DFT results

| Crystal | Symmetry | Functional | Remark | Hole effective mass (harmonic mean over directions) [mₑ] |
|---|---|---|---|---|
| LiCuIBr | R3m, no. 160 | PBE | doubtful | 0.906 |